DFT results

With transition-state theory on r2SCAN+rVV10, we obtain for the reaction O-H* + HfCl4 → O-HfCl3* + HCl at a full inhibitor layer of acetic acid (bound by AcOH + OH* → C2H3O2* + H2O; 3.4 per nm²), less one molecule per cell, on a-SiO2 (4.1 OH/nm²) (surface cell area 1.45 nm², p = 10 Pa) (remark: not checked against measurements; one patch of a glass that a learned potential made; the slab has a lower form; with estimated vibrations) a log10(net TOF / s⁻¹) at 150 °C, without competing reactions of 3.8, a log10(net TOF / s⁻¹) at 250 °C, without competing reactions of 3.9 and a log10(net TOF / s⁻¹) at 350 °C, without competing reactions of 3.4.